## monoclinic ordered CoGe0.25Si0.75 [P21, No. 4]
LDA results
remark: doubtful
N(E) within ~0.4 eV of E_F: 0.369 states/eV per atom

## MnCu2 [Pnma], +4.5% uniaxial strain along [100]
GGA-PBE results
N(E) within ~0.4 eV of E_F: 0.652 states/eV per atom
maximum local spin moment: 3.265 μ_B
elastic strain energy: 7.424 meV/atom
σ_uniaxial (tensile > 0): 3.249 GPa

## CaMn2Pb2 [I4/mmm], spins alternating (100) planes
GGA-PBE results
N(E) within ~0.4 eV of E_F: 0.654 states/eV per atom
maximum local spin moment: 3.632 μ_B
E − E_FM (FM-initialized reference): -111.7 meV per Mn atom

## Sn6C5Ge [Cm]
revTPSS results
N(E) within ~0.4 eV of E_F: 0.086 states/eV per atom

## tetragonal NbHfGe2O8 [I-4m2, No. 119]
r²SCAN results
remark: doubtful
N(E) within ~0.4 eV of E_F: 0.270 states/eV per atom

## tetragonal Pb3ZrNb2O9 (lead zirconium niobium oxide) [P4mm, No. 99], uniaxial strain ∥ [001]: +1.6%
GGA-PBE results
N(E) within ~0.4 eV of E_F: 0.295 states/eV per atom

## orthorhombic InB5As6 [Amm2, No. 38]
GFN1-xTB (tight binding) results
remark: doubtful: it relaxed to a cell whose proportions differ from the given one's by over 8%
N(E) within ~0.4 eV of E_F: 0.124 states/eV per atom

## trigonal ordered W0.5Mo0.5Al5 [P312, No. 149], 4 GPa
RPBE+SOC results
N(E) within ~0.4 eV of E_F: 0.192 states/eV per atom